First-principles data

formula; space group; case; theory; result
LuYO3; P3m1, no. 156; -; HSE06@PBE; theoretical band-gap energy 5.95 eV
SnSiGe; Pmma; 1 + 1 superlattice; revPBE; electronic density of states near the Fermi level (within about 0.4 eV) 0.115 states/eV per atom